substitutional B at the C site near the interface between SiO2 and the polar faces of 4H-SiC, d = 6.4 Å into 4H-SiC, interface 1: SiO2/Si-face 4H-SiC(0001) | DFT-HSE06 (remark: one site in one model; this method missed its lab check) | (+1/0) charge transition level above the VBM of 4H-SiC: 0.02 eV | (0/-1) charge transition level above the VBM of 4H-SiC: 0.63 eV